Calculated properties

substitutional Ru at the Rh site of the Σ5 (310)[001] symmetric tilt grain boundary in CsCl-type RhAl, solute concentration at the boundary of 1 atom/0.84 nm²
functional: RPBE
remark: not checked against measurements
E_seg,min (from a substitutional site in bulk RhAl, negative if bound): 0.15 eV